Computed values

1. trigonal Sc2CF2 [P-3m1], Fe substituting for Sc: r²SCAN+rVV10 with HSE06 band edges (remark: further charges may be stable) emission bandwidth at 300 K for hole capture by a center of charge -1 0.48 eV